First-principles data

We ran HSE06 on hafnium zirconium platinum germanide (HfZr2Pt4Ge4) (Immm, orthorhombic) (pressurized to 8 GPa) and found that its cell volume per atom is 16.4 Å^3/atom. When Pb2Hg2S3Te (Amm2, orthorhombic) is calculated with r2SCAN, the cell volume per atom is 31.1 Å^3/atom. When wurtzite-derived Zn2PN3 ([100] axis strained uniaxially by -1.2%) is calculated with PET-OMAD-S (machine-learned potential), the cell volume per atom is 10.4 Å^3/atom. When O3-NaScO2 is calculated with DD-RSH-CAM, the calculated Eg is 7.66 eV.